PBE+D3(BJ) gives MoTiS3Te [P3m1] an a of 3.252 angstrom and a c-axis length of 12.59 angstrom. DFT-PBE gives ScVSi2S2 [No. 99] an a of 3.455 angstrom and a c-axis length of 7.775 angstrom. DFT (LDA) predicts that ZrTiO4 [I-4m2] (under -1% of biaxial strain in the (001) plane) has an a of 3.822 angstrom and a c-axis length of 10.17 angstrom. DFT-r2SCAN gives Ti on the Sb site (Ti_Sb) in a sheet of SnSb2Te4 (1 out of 8) an a of 4.327 angstrom, an out-of-plane distance between the outermost atoms of 11.14 angstrom, an average distance from the dopant site to its 6 nearest neighbors of 2.900 angstrom and a ΔA_atom/A_atom of -0.806 %. DFT-PBE predicts that V3B2 [No. 127] has an a of 5.722 angstrom, a c-axis length of 3.017 angstrom, a density of 5.866 g cm⁻³, a mean nearest-neighbor separation of 2.088 angstrom and a separation of the closest pair of atoms of 1.790 angstrom. Experiment gives it a = 5.745, c = 3.032 Å (D5a, tetragonal) and a density of 5.83 g/cm³ (X-ray). DFT-PBE gives vanadium on the Ti site in SrTiO3 [No. 8] (doped with 25% vanadium and biaxially strained by +0.75% in the (11-20) plane) an a of 5.636 angstrom, a b-axis lattice constant of 5.522 angstrom, a c-axis length of 3.981 angstrom, an average distance from the dopant site to its 6 nearest neighbors of 1.963 angstrom and a ΔV_atom/V_atom of -0.678 %. rev-vdW-DF2 predicts that ordered GeSe0.5Te0.5 [No. 11] has an a of 4.278 angstrom, a b-axis lattice constant of 4.089 angstrom, a c-axis length of 11.80 angstrom, a density of 5.703 g cm⁻³, a mean nearest-neighbor separation of 2.686 angstrom and a conventional unit cell angle β of 97.11 °. DFT-PBE gives Si on the In site (Si_In) (site 2 of 4) in In2GaSb3 [No. 156] (8.33% Si doping) an a of 4.589 angstrom, a c-axis length of 22.23 angstrom, an average distance from the dopant site to its 4 nearest neighbors of 2.652 angstrom and a ΔV_atom/V_atom of -0.812 %. DFT-PBE predicts that Zn8S7Se [P3m1] has an a of 3.877 angstrom and a c-axis length of 25.36 angstrom. DFT-PBE predicts that ZnGeN2 [No. 160] has an a of 3.224 angstrom, a c-axis length of 15.97 angstrom, a density of 5.754 g cm⁻³, a mean nearest-neighbor separation of 1.898 angstrom and a separation of the closest pair of atoms of 1.807 angstrom. r2SCAN+D3(BJ) gives ordered WS0.75SeTe0.25 [No. 156] an a of 3.274 angstrom and a c-axis length of 25.95 angstrom. DFT-PBE gives O on the C site (O_C) (site 1 of 3) in SnC [No. 156] (1 out of 12) an a of 3.588 angstrom, a c-axis length of 9.246 angstrom, an average distance from the impurity site to its closest neighbour of 1.454 angstrom and a ΔV_atom/V_atom of 1.581 %. DFT-r2SCAN predicts that Nb on the Ta site (Nb_Ta) (site 1 of 3) in TaVN2 [No. 174] (11.1% Nb doping) has an a of 5.067 angstrom, a c-axis length of 5.665 angstrom, an average distance from the dopant site to its 6 nearest neighbors of 2.165 angstrom and a ΔV_atom/V_atom of -0.065 %. DFT-PBEsol gives As on the Se site (As_Se) (next to 3 Sn) in a sheet of TiSn2Se6 (1 out of 18) an a of 3.660 angstrom, a b-axis lattice constant of 19.56 angstrom, an out-of-plane distance between the outermost atoms of 3.415 angstrom, an average distance from the dopant site to its 3 nearest neighbors of 2.681 angstrom and a ΔA_atom/A_atom of -0.621 %. DFT-PBE predicts that hcp Al [P63/mmc] has an a of 2.855 angstrom, a c-axis length of 4.701 angstrom, a density of 2.701 g cm⁻³, a mean nearest-neighbor separation of 2.855 angstrom and a separation of the closest pair of atoms of 2.855 angstrom. As measured, Al (Fm-3m) has a density of 2.7 g/cm³ (cast). DFT-PBEsol predicts that Fe substituting for Co in CoSe [P-3m1] (1 in 18) (remark: doubtful) has an a of 3.545 angstrom, a c-axis length of 5.110 angstrom, an average distance from the dopant site to its 8 nearest neighbors of 2.444 angstrom and a ΔV_atom/V_atom of -0.101 %.